Simulation summary

Crystal, Space group, Case, Method, Remark, Result
V_O in amorphous In-Ga-Zn-O (In:Ga:Zn = 5:1:6 at. ratio), -, 162-atom model no. 3, HSE06 + transition-state theory with r²SCAN prefactors, a learned potential made the glass; not checked against measurements; the highest saddle's energy is only estimated; corrected for the glass's own relaxation, "activation energy of the defect's diffusivity (charge +2, 100 to 400 °C) 1.45 eV; log10 of the diffusivity's Arrhenius prefactor in cm²/s (charge +2, 100 to 400 °C) -2.8"
reaction CH2FCH=CH2(g) + e⁻ → CH2FCCH2⁺(g) + H(g) + 2e⁻, -, parent molecule: 3-fluoropropene, ωB97M-V//ωB97X-D3(BJ), -, thermochemical threshold energy at 0 K 12.56 eV
InAl7N8, Cm, "As_i, ordered alloy", r²SCAN with HSE06 band edges, a lower state may be missing; the guest may have taken a host atom's site, highest stable charge 5 e
acac* → CH3C(O)CHC(CH2)O* + H* on the Co(0001) surface, -, acac: acetylacetonate, r²SCAN+rVV10//rev-vdW-DF2, not checked against measurements, reaction energy (each species adsorbed separately) -0.06 eV
dissociation of adsorbed SiH2N(CH3)2 into adsorbed SiHN(CH3)2 and H on Si/Ti-terminated C54 TiSi2(131) (a < b < c setting), -, -, r²SCAN+rVV10//rev-vdW-DF2, not checked against measurements, reaction energy (each species adsorbed separately) -0.03 eV
a free-standing (001) film of 6 cation layers cut from tetragonal (P42/nmc) HfO2, -, "indexed on a 3.6 × 3.6 × 5.2 Å cell, with 1 HCl taken up on each face per 25 Å² cell", PBEsol on r²SCAN+rVV10 geometries, "not checked against measurements; the film left that phase as it relaxed, and what it became depends on the search", "excess energy per surface area (mean of both faces, relative to the crystal and free HCl at 0 K) 0.160 J/m²; energy relative to the bulk monoclinic (P21/c) phase and free HCl at 0 K 177.2 meV per cation; energy change from the bare film (per HCl taken up, negative if favorable) -2.037 eV"
hafnium zirconate, Pc, "F_O–H_i complex, polar orthorhombic phase, Hf and Zr in alternate (001) planes, charge +1, spin 1/2, on the O site with 1 Hf and 2 Zr at a mean 2.11 Å, about C1 symmetry, nucleus: Zr with 7 O at 2.07 to 2.21 Å, 3.34 Å from the atom with the most spin", DD-PBE0 on HSE06 geometries, this charge is never the stable one, net spin on the atom (in its Voronoi cell) 0.084 electrons
"iridium film strained to the in-plane lattice constant of bare, titanium-terminated TiN(111)", -, -, r²SCAN+rVV10, this method missed its lab check on wetting; the slab's magnetism may be an artefact, "energy per atom to add monolayer 1 from the unstrained bulk metal (negative if it wets) -0.77 eV; energy per atom to add monolayer 2 from the unstrained bulk metal 1.18 eV; energy per atom to add monolayer 3 from the unstrained bulk metal 0.40 eV; change in surface energy from the first monolayer, against the bulk metal -1.59 J/m²; binding energy per atom of the first monolayer against free atoms (positive if bound) 8.35 eV"